Simulation summary

According to r²SCAN, BaMg2Ag2Sn2 [R-3m] has a principal EFG component Vzz at the Ba site of -0.59 ×10²¹ V/m², an EFG asymmetry parameter η at the Ba site of 0.00, a Ba quadrupolar coupling constant CQ (absolute value) of 3.36 MHz, a highest nuclear quadrupole resonance frequency of barium of 1.68 MHz, a principal EFG component Vzz at the Mg site of 0.36 ×10²¹ V/m² and an EFG asymmetry parameter η at the Mg site of 0.00.
At the r²SCAN level, Sr2Au4Ga3Ge [P-4m2] shows a principal EFG component Vzz at the Sr site of 1.40 ×10²¹ V/m², an EFG asymmetry parameter η at the Sr site of 0.69, a Sr quadrupolar coupling constant CQ (absolute value) of 10.3 MHz, a highest nuclear quadrupole resonance frequency of strontium of 1.65 MHz, a principal EFG component Vzz at the Ge site of -6.61 ×10²¹ V/m² and an EFG asymmetry parameter η at the Ge site of 0.00.
At the r²SCAN level, CsIrZnH6 [P312] shows a principal EFG component Vzz at the Cs site of -16.4 ×10²¹ V/m², an EFG asymmetry parameter η at the Cs site of 0.00, a Cs quadrupolar coupling constant CQ (absolute value) of 1.36 MHz, a highest nuclear quadrupole resonance frequency of cesium of 0.292 MHz, a principal EFG component Vzz at the Zn site of 11.2 ×10²¹ V/m² and an EFG asymmetry parameter η at the Zn site of 0.00.
At the r²SCAN+rVV10 level, C32H24N2O8Rh2 [C2/m] shows a principal EFG component Vzz at the N site of -7.52 ×10²¹ V/m², an EFG asymmetry parameter η at the N site of 0.37, a N quadrupolar coupling constant CQ (absolute value) of 3.71 MHz, a highest nuclear quadrupole resonance frequency of nitrogen of 3.13 MHz, a principal EFG component Vzz at the Rh site of -15.6 ×10²¹ V/m² and an EFG asymmetry parameter η at the Rh site of 0.25.
At the r²SCAN+rVV10 level, Rb2TlPaBr8 [P2/m] shows a principal EFG component Vzz at the Rb site of 4.58 ×10²¹ V/m², an EFG asymmetry parameter η at the Rb site of 0.44, a Rb quadrupolar coupling constant CQ (absolute value) of 14.8 MHz, a highest nuclear quadrupole resonance frequency of rubidium of 7.62 MHz, a principal EFG component Vzz at the Tl site of -28.3 ×10²¹ V/m² and an EFG asymmetry parameter η at the Tl site of 0.17.
At the r²SCAN level, BaNiZn3 [Pm-3m] shows a principal EFG component Vzz at the Ba site of 0.00 ×10²¹ V/m², a principal EFG component Vzz at the Ni site of 0.00 ×10²¹ V/m², a principal EFG component Vzz at the Zn site of -12.0 ×10²¹ V/m², an EFG asymmetry parameter η at the Zn site of 0.00, a Zn quadrupolar coupling constant CQ (absolute value) of 35.4 MHz and a highest nuclear quadrupole resonance frequency of zinc of 10.6 MHz.
According to r²SCAN+rVV10, Al2SnBr8 [C2/m] has a principal EFG component Vzz at the Al site of -1.34 ×10²¹ V/m², an EFG asymmetry parameter η at the Al site of 0.26, an Al quadrupolar coupling constant CQ (absolute value) of 4.76 MHz, a highest nuclear quadrupole resonance frequency of aluminum of 1.41 MHz, a principal EFG component Vzz at the Sn site of -3.03 ×10²¹ V/m² and an EFG asymmetry parameter η at the Sn site of 0.41.
At the r²SCAN+rVV10 level, BaSb2F8 [C2/m] shows a principal EFG component Vzz at the Ba site of 15.8 ×10²¹ V/m², an EFG asymmetry parameter η at the Ba site of 0.94, a Ba quadrupolar coupling constant CQ (absolute value) of 89.9 MHz, a highest nuclear quadrupole resonance frequency of barium of 51.1 MHz, a principal EFG component Vzz at the Sb site of -30.2 ×10²¹ V/m² and an EFG asymmetry parameter η at the Sb site of 0.29.
At the r²SCAN level, In2Al [C2/c] shows a principal EFG component Vzz at the In site of -3.45 ×10²¹ V/m², an EFG asymmetry parameter η at the In site of 0.21, an In quadrupolar coupling constant CQ (absolute value) of 64.4 MHz, a highest nuclear quadrupole resonance frequency of indium of 10.7 MHz, a principal EFG component Vzz at the Al site of -0.77 ×10²¹ V/m² and an EFG asymmetry parameter η at the Al site of 0.08.
According to r²SCAN+rVV10, In10RhS10 [Pbam] has a principal EFG component Vzz at the Rh site of -4.07 ×10²¹ V/m² and an EFG asymmetry parameter η at the Rh site of 0.41.
According to r²SCAN+U, K3CeAc2O6 [C2/m] has a principal EFG component Vzz at the Ac site of 44.5 ×10²¹ V/m² and an EFG asymmetry parameter η at the Ac site of 0.02.
At the r²SCAN+U+rVV10 level, K2MnI4 [P21/m] shows a principal EFG component Vzz at the Mn site of 1.04 ×10²¹ V/m², an EFG asymmetry parameter η at the Mn site of 0.06, a Mn quadrupolar coupling constant CQ (absolute value) of 8.28 MHz and a highest nuclear quadrupole resonance frequency of manganese of 2.48 MHz.
According to r²SCAN, SrMgUO5 [C2/c] has a principal EFG component Vzz at the Sr site of 12.9 ×10²¹ V/m², an EFG asymmetry parameter η at the Sr site of 0.29, a Sr quadrupolar coupling constant CQ (absolute value) of 95.2 MHz, a highest nuclear quadrupole resonance frequency of strontium of 15.8 MHz, a principal EFG component Vzz at the Mg site of 1.20 ×10²¹ V/m² and an EFG asymmetry parameter η at the Mg site of 0.29.
According to r²SCAN+U+rVV10, BaPb2MnBr8 [P2/m] has a principal EFG component Vzz at the Mn site of 1.64 ×10²¹ V/m², an EFG asymmetry parameter η at the Mn site of 0.17, a Mn quadrupolar coupling constant CQ (absolute value) of 13.1 MHz and a highest nuclear quadrupole resonance frequency of manganese of 3.89 MHz.
At the r²SCAN+rVV10 level, Eu2AgTe4 [P-4m2] shows a principal EFG component Vzz at the Ag site of 0.50 ×10²¹ V/m², an EFG asymmetry parameter η at the Ag site of 0.00, a principal EFG component Vzz at the Eu site of 4.97 ×10²¹ V/m², an EFG asymmetry parameter η at the Eu site of 0.39, a Eu quadrupolar coupling constant CQ (absolute value) of 109 MHz and a highest nuclear quadrupole resonance frequency of europium of 31.7 MHz.
According to r²SCAN, V4SnSiC2 [P-6m2] has a principal EFG component Vzz at the Sn site of -26.0 ×10²¹ V/m², an EFG asymmetry parameter η at the Sn site of 0.00, a principal EFG component Vzz at the Si site of -6.32 ×10²¹ V/m², an EFG asymmetry parameter η at the Si site of 0.00, a principal EFG component Vzz at the C site of 0.08 ×10²¹ V/m² and an EFG asymmetry parameter η at the C site of 0.00.